First-principles data

HSE06 on r2SCAN geometries gives an O atom (bonded to 3 In and 1 Zn at 2.11 to 2.45 Å) in amorphous indium-zinc oxide (1:1 In:Zn) (non-defective cell, melt-quench realization 2) (remark: such values missed their lab check; a learned potential made the glass; the sign means little, as η is near 1) a quadrupole coupling C_Q of ¹⁷O of 3.55 MHz.
HSE06 ΔSCF on r2SCAN+rVV10 geometries predicts that an F atom (bonded to C; one of 5 alike) of intact adsorbed hexafluoroacetylacetone (enol) on HfO2(-111) (monoclinic, hydroxylated, 2.3 terminal OH nm⁻² + 2.3 bridging OH nm⁻²) (areal coverage of 0.76 per square nanometer) (remark: its lab check passed, but had no case like this; at best metastable, as a reacted form is lower; a bond of the surface opens) has a core-level F 1s binding energy (from the vacuum level of the adsorbate-free surface, calibrated to one measured line) of 693.59 eV.